formula	symmetry	method	result
Ca1 N3 Ti2	P-3m1, no. 164	DFT-r2SCAN	density 4.56 g/cm³; formation energy ΔEcp relative to the most competing phases 12 meV per atom; N(EF) 0.29 per eV per atom
RhBO3	R-3c	DFT-r2SCAN	static dielectric constant κ 8.5